Calculated properties

CsCaH2F (P4/mmm, no. 123) was studied in PBEsol, where its calculated bandgap energy equals 2.79 eV.
Within mBEEF, LaZr2Ir2 (I4/mmm, no. 139) is found to have a calculated bandgap energy of 0.00 eV.
Au2In5Sn3 (P1, no. 1) was studied in r2SCAN+SOC, where its calculated bandgap energy equals 0.00 eV.
HfTiIr2Ag2Ga2 (P-4m2, no. 115) was studied in HSE06, where its calculated bandgap energy equals 0.00 eV.
Cu2CdPbSTe3 (Cm, no. 8) (on the lattice of Cu2CdGeSTe3) was studied in HSE06 (remark: doubtful), where its calculated bandgap energy equals 0.38 eV.
Within PBEsol+DMFT, VGa (P2_1/m, no. 11) is found to have a calculated bandgap energy of 0.00 eV. Measurements on VGa (phase not stated) find a band gap of 0 eV (a metal, no gap).
Within HSE06, ferroelectric lithium niobate (-1% biaxial strain in the (11-20) plane) is found to have a calculated bandgap energy of 5.13 eV. Experiment gives unstrained LiNbO3 (R3c) a band gap of 4.0 eV (approximate value).
BGa3P3Sb (P3m1, no. 156) was studied in PBEsol+D3(BJ), where its calculated bandgap energy equals 0.00 eV.
Cu4SSeTe2 (P3m1) (+3% biaxial strain in the (10-10) plane) was studied in SCAN+rVV10, where its calculated bandgap energy equals 0.00 eV.
Within HSE06, CsCuSe (Cmcm, no. 63) is found to have a calculated bandgap energy of 2.78 eV.
InGaAl2N4 (P-42m) (at 5 GPa) was studied in HSE06, where its calculated bandgap energy equals 3.30 eV.
Within DD-RSH-CAM, LiK3S2 (P-4m2, no. 115) is found to have a calculated bandgap energy of 4.47 eV.